Computed values

formula, case, theory, remark, result
α-cristobalite SiO2(101) with 4.9 Si-CH3 per nm², "O atom (in O2; bonded to O, and to C of the surface) of reacted O2 (turned into CH3O2 (with CH3 from the slab, on Si)), coverage 0.61 per nm²", r²SCAN ΔSCF on r²SCAN+rVV10 geometries, "its lab check passed, but had no case like this; other products may be lower; less sure, as electrons probably drifted into a level that the hole pulls down", "O 1s binding energy (referenced to the vacuum level of the adsorbate-free surface, calibrated to one measured line) 538.85 eV; binding energy offset of the oxygen 1s photoemission peak from the substrate's own peak 2.03 eV; final-state term of ΔEB(O 1s) relative to the substrate peak -0.12 eV"
a-InGaZnO₄, "In atom (bonded to 5 O; to 6 O without the defect; 3.72 Å from the defect) at an O vacancy (charge +2; the missing O was bonded to 3 In and 1 Zn; nearest metals Zn at 1.7 Å, In at 2.2 Å, In at 2.3 Å, Ga at 3.1 Å and Ga at 3.3 Å)", LAK on r²SCAN geometries, "such values missed their lab check, which had only other elements; a learned potential made the glass; includes a lasting rearrangement of the glass", ¹¹⁵In C_Q -310 MHz
monoclinic hafnium oxide, "complex formed by an interstitial N atom and an interstitial H atom, charge +1, spin 1/2, about C1 symmetry", r²SCAN on HSE06 geometries, this charge is never the stable one, spin population summed over all H atoms 0.03 electrons; spin population summed over all Hf atoms 0.00 electrons; spin population summed over all N atoms 0.61 electrons; spin population summed over all O atoms 0.35 electrons